First-principles data

r2SCAN predicts that Ba3Ir2Zn in P21/c has a mean Bader charge on barium atoms of 1.11 e, a mean Bader charge on iridium atoms of -1.50 e and a mean Bader charge on zinc atoms of -0.33 e.
r²SCAN+U+rVV10 predicts that TiCl₃ in P3₁ has a mean Bader charge on titanium atoms of 1.92 e and a mean Bader charge on chlorine atoms of -0.64 e.
r2SCAN predicts that Zr4C3N in Pm-3m has a mean Bader charge on zirconium atoms of 2.02 e, a mean Bader charge on carbon atoms of -2.06 e and a mean Bader charge on nitrogen atoms of -1.89 e.
r²SCAN+U predicts that TlCoCl3 in P63/mmc has a mean Bader charge on thallium atoms of 0.82 e, a mean Bader charge on cobalt atoms of 1.25 e and a mean Bader charge on chlorine atoms of -0.69 e.
r²SCAN+U gives NaCu₂CoF₆ in P1 a mean Bader charge on sodium atoms of 0.90 e, a mean Bader charge on copper atoms of 1.12 e, a mean Bader charge on cobalt atoms of 1.54 e and a mean Bader charge on fluorine atoms of -0.78 e.
r2SCAN predicts that Ba₂PtGa₃ in Fmmm has a mean Bader charge on barium atoms of 1.25 e, a mean Bader charge on platinum atoms of -1.33 e and a mean Bader charge on gallium atoms of -0.39 e.
r²SCAN+U gives Ni₂CrSnO₆ in R3 a mean Bader charge on nickel atoms of 1.37 e, a mean Bader charge on chromium atoms of 1.96 e, a mean Bader charge on tin atoms of 2.55 e and a mean Bader charge on oxygen atoms of -1.21 e.
r2SCAN predicts that AgAu₄Zn₁₀ in R3̄m has a mean Bader charge on silver atoms of -0.50 e, a mean Bader charge on gold atoms of -0.95 e and a mean Bader charge on zinc atoms of 0.43 e.
r2SCAN predicts that Mg2Cu2Ga in Immm has a mean Bader charge on magnesium atoms of 1.55 e, a mean Bader charge on copper atoms of -1.21 e and a mean Bader charge on gallium atoms of -0.68 e.
r2SCAN predicts that Sr₃Ir₄Ge₄ in Immm has a mean Bader charge on strontium atoms of 1.40 e, a mean Bader charge on iridium atoms of -1.04 e and a mean Bader charge on germanium atoms of -0.01 e.
r2SCAN predicts that ScMn₂Ge₂ in I4/mmm has a mean Bader charge on scandium atoms of 1.57 e, a mean Bader charge on manganese atoms of 0.36 e and a mean Bader charge on germanium atoms of -1.14 e.
r²SCAN+U+rVV10 predicts that FeF4 in P21/c has a mean Bader charge on iron atoms of 2.25 e and a mean Bader charge on fluorine atoms of -0.56 e.
r²SCAN+rVV10 predicts that Mn₂SnTe₄ in Pnma has a mean Bader charge on manganese atoms of 1.02 e, a mean Bader charge on tin atoms of 0.80 e and a mean Bader charge on tellurium atoms of -0.71 e.
r²SCAN+U+rVV10 predicts that Cs2TlMoBr6 in Fm-3m has a mean Bader charge on cesium atoms of 0.88 e, a mean Bader charge on thallium atoms of 0.70 e, a mean Bader charge on molybdenum atoms of 1.53 e and a mean Bader charge on bromine atoms of -0.67 e.
r2SCAN gives TGG (Tb₃Ga₅O₁₂) a mean Bader charge on terbium atoms of 2.23 e, a mean Bader charge on gallium atoms of 1.95 e and a mean Bader charge on oxygen atoms of -1.37 e.
r2SCAN gives HfAuGa₂ in P4/mmm a mean Bader charge on hafnium atoms of 1.52 e, a mean Bader charge on gold atoms of -1.18 e and a mean Bader charge on gallium atoms of -0.17 e.